Calculated properties

1. BaSi4O9 [Ama2]: a search for surface states (r2SCAN) calculated extent of occupied surface states into the band gap 0.34 eV
2. high-temperature BaSiO3: a search for surface states (r2SCAN) calculated extent of occupied surface states into the band gap 0.34 eV
3. tetragonal Ba2MgSi2O7: a search for surface states (r2SCAN) (remark: may differ on a face or cut of like energy) calculated extent of occupied surface states into the band gap 0.13 eV
4. Ba2(SO4)2·H2O [P2_1]: a search for surface states (r2SCAN) calculated extent of occupied surface states into the band gap 0.08 eV
5. BaSi2O5 [Pnma]: a search for surface states (r2SCAN) calculated extent of occupied surface states into the band gap 0.19 eV
6. Ca2Ag4Sn3GeCl16 [P1]: a search for surface states (r2SCAN+rVV10) (remark: a learned potential puts a cut that couldn't be used 0.07 J/m² lower) calculated extent of occupied surface states into the band gap 0.00 eV